## WPtSe$_4$ (P2/m)
DFT-r2SCAN results
remark: doubtful: it includes the strain energy of another functional's geometry
formation enthalpy: -0.26 eV atom⁻¹